Simulation summary

1. otherwise adsorbate-free Si(001)-(2×1) slab containing rebonded SB steps, reaction PH2* → PH* + H* (decomposition of an adsorbed fragment; the group's H moves to a surface Si atom that is three or more bonds from its site, and its P atom bonds to a surface Si atom that is bonded to its site) at two neighbouring rebonded atoms at a step's foot (Si-PH2 and Si-H), in-plane supercell area 4.73 nm²: HSE06-D3(BJ)//r2SCAN+rVV10 (remark: not checked against measurements; a bare dimer is flat rather than buckled in some state; the steps were kept buckled, though a level form with spins is lower in some methods) reaction energy -0.65 eV
2. zinc-blende Si0.5Ge0.5 [F-43m, no. 216], P_Si-V_Si pair, chemically ordered alloy, total spin moment of 0 μ_B in the +1 charge state and 1 μ_B in the 0 charge state: r2SCAN + one-dimensional multiphonon theory with HSE06 coupling (remark: the same atoms are lower as another defect; the spin is unsure; such values missed their lab check badly, and real capture can be far faster) direct multiphonon hole capture cross-section at room temperature, charge state 0 1.3e-14 cm²
3. a Ga vacancy near the interface of Si3N4 on the polar faces of Al0.25Ga0.75N, 3.2 Å into the Al0.25Ga0.75N from interface 1, the metal face, (0001), of Al0.25Ga0.75N against Si3N4: r2SCAN (remark: one site in one model; the defect moves or rebonds away from this site; the same calculation in HSE06 missed its lab check) +3/0 trap level above the Al0.25Ga0.75N valence band edge 0.25 eV
4. amorphous oxide of In and Zn in the atomic ratio 1:3, O atom (bonded to 2 In and 2 Zn; 3.85 Å from the defect) at an O vacancy holding two H (charge 0; as two H on metals; the missing O was bonded to 3 In and 1 Zn; nearest metals In at 1.7 Å, Zn at 2.3 Å, In at 2.4 Å, In at 2.7 Å and In at 3.6 Å): HSE06 on r2SCAN geometries (remark: such values missed their lab check; a learned potential made the glass; the sign means little, as η is near 1) ¹⁷O QCC (C_Q) 1.75 MHz
5. α-cristobalite SiO2(101) with 4.9 single silanols per nm², loss peak (mostly the O-H stretch of OH bonded to Ta; the higher in wavenumber of 2 such) in the infrared difference spectrum (after less before, reacting groups only, field normal to the surface, 20 cm-1 line width) of the step Ta-O-H* + HfCl4 → Ta-O-HfCl3* + HCl (earlier: TaCl5 binds at O-H and loses Cl as HCl, then H2O replaces the grafted group's Cl with OH, releasing HCl (four times)), 1.6 nm² cell: r2SCAN+rVV10 (remark: such values missed their lab check in r2SCAN+rVV10; the product may have lower forms) harmonic frequency 3839 cm^-1
6. Al(C2H5)3 adsorbed on Al-terminated γ-TiAl(110) precovered with 8.8 Cl per nm², slab cell with a surface area of 1.37 nm²: rev-vdW-DF2 (remark: the surface itself rearranges; the layer rearranges into a lower form than its reference; an adsorbed state may be short-lived; the search may have missed a lower arrangement of the layer; may include a further rebuilding of the surface; the layer is metastable) longest aluminum-carbon bond length in the adsorbate 2.00 Å, internal C-C bond length of the adsorbate 1.54 Å
7. gaseous Mo(CO)5(NMe3), name: pentacarbonyl(trimethylamine)molybdenum: G0W0@ωB97X-D3(BJ)//ωB97X-D3(BJ) (remark: not checked against measurements) binding energy of occupied level 19, counted from the highest, with levels of like energy grouped 23.8 eV, binding energy of occupied level 20, counted from the highest, with levels of like energy grouped 29.6 eV, binding energy of occupied level 21, counted from the highest, with levels of like energy grouped 33.3 eV, binding energy of occupied level 22, counted from the highest, with levels of like energy grouped 34.2 eV
8. α-aluminium oxide [R-3c, no. 167], C_Al-Zn_Al pair, charge -1, spin 1/2, about C1 symmetry, nucleus: Zn with 6 O at 1.92 to 2.20 Å, part of the defect, 2.84 Å from the atom with the most spin: DD-PBE0 on HSE06 geometries (remark: the isotropic part lacks core polarization) ⁶⁷Zn isotropic hyperfine interaction A_iso 1.27 MHz, axial component (A∥ − A_iso)/2 of the ⁶⁷Zn hyperfine tensor 0.28 MHz
9. fluorinated m-HfO2(-111) with 18.3 F/nm², reaction Hf* + 4 F* + Sn(acac)2(g) → Hf vacancy + HfF3(acac)(g) + SnF(acac)(g) at a top Hf atom (originally bonded to 6 F; already out on the surface, 6.3 Å from its lattice site), reconstructed surface, 1.31 nm² cell: HSE06-D3(BJ)//r2SCAN+rVV10 (remark: r2SCAN+rVV10 missed its lab check on which materials etch; the surface has many rebuilt forms, and lower ones may exist; the surface is metastable, as it has a lower form) ΔE_rxn per atom removed (overall reaction) 1.94 eV
10. clean rutile TiO2 (110) surface, ordered monolayer of the phosphonic acid C4H11O3P (R-PO(OH)2 → RPO3H* + H*, R = butyl, H* on a surface anion), surface density 2.61 molecules per nm², 1 in each cell: rev-vdW-DF2 (remark: sensitive to the slab's thickness) no. of gauche bonds in tails 0 per cell, mean number of adsorbate–substrate bonds 2 per molecule, average adsorbate–substrate bond length d(O–Ti) 2.04 Å
11. Si40C44H60 model of a-SiC:H at 42 at% H, reaction Si-H + CH3OH → Si-OCH3 + H2 of one molecule with one Si-H bond, for a single site chosen for its low-energy transition state, bond length 1.49 Å, the Si under attack bound to 1 H and 3 C and the departing H to 1 Si: r2SCAN on r2SCAN+rVV10 geometries (remark: not checked against measurements; the glass is a bond-switching model) pre-reactive complex energy relative to the separated reactants (free molecule and empty glass) -0.05 eV
12. aqueous deprotonation with ligand loss [Cr(C4H4O6)(H2O)4]⁺ → [Cr(C4H3O6)(H2O)3] + H2O + H⁺, ligand, in any protonation state: L-tartrate: r2SCAN-D4/SMD//B3LYP-D4 with no outer waters and a literature proton hydration energy (remark: the same calculation in ωB97M-V/SMD missed its lab check; the method's mean absolute error on like measurements is 4.0 log units) −log₁₀ K_a (T = 25 °C) -2.0
13. zinc-blende ZnS, Cl_S-H_i pair, charge 0, C2v symmetry, local vibrational mode: the highest of 4, an asymmetric Zn-H-Zn stretch: RPBE at r2SCAN's lattice (remark: rough, as the stretch pulls hard on its neighbours) harmonic mode frequency ω (64-site supercell, Brillouin zone sampled at one point) 1618 cm^-1
14. Si3N4 (amorphous, surface NH2: 4.3 nm⁻², surface NH: 4.3 nm⁻²), band of the antisymmetric N-H stretch of weakly hydrogen-bonded NH2 bonded to Si (mixed with the symmetric N-H stretch of hydrogen-bonded NH2 bonded to Si; one mode per cell) at the reacting site before the step N-H* + SiMe3(NMe2) → N-SiMe3* + HNMe2, 1.2 nm² per periodic cell: PBEsol (remark: one small patch, and a learned potential made the glass) average length of the stretching bonds 1.029 Å
15. bare Ru(0001), C atom (bonded to H, 2 C and Ru, and to Ru of the surface) of intact adsorbed RuCp2, coverage 0.99 per nm²: RPBE ΔSCF on r2SCAN+rVV10 geometries (remark: not checked against measurements; partly dissociated, with a bond stretched by over 18%) work-function-corrected C 1s BE shift (adsorbate-free surface Φ added) relative to C bonded to H, 2 C and Ru in gas-phase Ru(C5H5)2 -0.84 eV
16. rutile magnesium difluoride, point defect Ru_i: DD-RSH-CAM (remark: a lower state may be missing; less sure for a partly filled d or f shell; the carriers may be the host's own; a charge may not be stable; the host's gap may be too wide; this method missed its lab check) transition level ε(+4/+3) measured from the VBM 3.49 eV, transition level ε(+4/+3) measured down from the CBM 10.72 eV